Calculated properties

According to PBEsol, S substituting for Se in NiCo2Se4 (I41/amd) (1 in 16) has a substitution energy of -0.3 eV.
According to r2SCAN+D3(BJ)-ATM, an Al_Si center (site 2 of 2) in CaSi3 (I4/mmm, no. 139) (1 of 48 replaced) has a substitution energy of 0.0 eV.
According to HSE06, a Sr_La center in LaRhP (I41md, no. 109) (1 of 10 replaced) has a substitution energy of 1.4 eV.
At the r2SCAN+D3(BJ) level, a P_N center (site 2 of 3) in Ga6Al2N3As5 (P1, no. 1) (1 of 6 replaced) shows a substitution energy of 0.1 eV.